Formula & Space group & Case & Functional & Computed band gap [eV] \\
\hline
CdZn3SeTe3 & R3m & at 2 GPa & LDA & 0.75 \\
D022 VNi3 & I4/mmm & -1.5% biaxial strain in the (001) plane & TM & 0.00 \\